Simulation summary

Formula, Symmetry, System, Method, Remark, Result
W7Ag, Cmmm, "(010) surface, thickness t = 8.9 Å", vdW-DF3-opt1, doubtful: it includes the strain energy of another functional's geometry, surface energy γ 3.09 J m⁻²
In3Ga2Al2Sb7, Cm, "neutral Ga_Sb (site 4 of 7), 42-atom supercell, referenced to the pure elements", DFT (r2SCAN), doubtful, formation energy E_f 1.89 eV
YScAgCu, F-43m, "(110) surface, 4.8 Å film", HSE12, -, theoretical energy gap 0.00 eV
La2Y4Sn3O2, I4/mmm, "(101) surface, thickness t = 4.6 Å", DFT (r2SCAN), -, vacuum work function 2.68 eV